Sc<sub>2</sub>MgSn<sub>3</sub> in #15 by DFT (r2SCAN) -> states at the Fermi level per eV per atom of its element (Sc 3d) 0.65, states at the Fermi level per eV per atom of its element (Sn 5s) 0.026, states at the Fermi level per eV per atom of its element (Sn 5p) 0.33
Ca2Au6Ge in P-3m1 by DFT (r2SCAN) -> resistivity times mean free path along worst axis 22.9 ×10⁻¹⁶ Ω m²
LaTiPt<sub>2</sub>Al in #119 by DFT (r2SCAN) -> interband ε2 (3 eV) 9.9, interband ε2 (5 eV) 9.9
TlPdAuCl<sub>6</sub> in #8 by r2SCAN+rVV10 shifted to the HSE06 gap -> calculated onset above band gap 0.02 eV, onset of direct absorption at 10 per μm 1.44 eV, direct absorption at 589 nm 4.7 per μm, efficiency of an ideal solar cell 0.5 μm thick by direct absorption 32.0 %
La<sub>4</sub>C<sub>2</sub>Se in #166 by r2SCAN+rVV10 -> absorption of a small sphere in water (400 to 700 nm) 18 μm²/μm³, absorption of a small sphere in water (700 to 1350 nm) 6.4 μm²/μm³
BaCu6As4 in I4/mmm by DFT (r2SCAN) -> resistivity times mean free path along worst axis 38.6 ×10⁻¹⁶ Ω m²
La<sub>2</sub>MnScS<sub>6</sub> in #14 by DFT (r2SCAN) -> formation energy -2.0 eV per atom
Rb<sub>2</sub>LiVS<sub>4</sub> in #70 by r2SCAN+rVV10 -> distance to the next valence band 0.00 eV
MnFe<sub>2</sub>Pt<sub>9</sub> in #123 by DFT (r2SCAN) -> nearest neighbours (Fe–Pt) 2.72 Å, nearest neighbours (Pt–Pt) 2.74 Å, nearest neighbours (Mn–Pt) 2.75 Å
C<sub>6</sub>H<sub>9</sub>Cl<sub>3</sub>O<sub>3</sub> in #4 by r2SCAN+rVV10 shifted to the HSE06 gap -> refractive index at long wavelengths 1.61, electronic permittivity 2.58, refractive index at 589 nm 1.62, birefringence at long wavelengths 0.104, birefringence at 589 nm 0.109, Abbe number 57
Ti6AlBi in Amm2 by DFT (r2SCAN) -> largest spin moment within a sphere 0.79 μB
MgNb<sub>5</sub>O<sub>8</sub> in #83 by DFT (r2SCAN) -> formation energy -2.4 eV per atom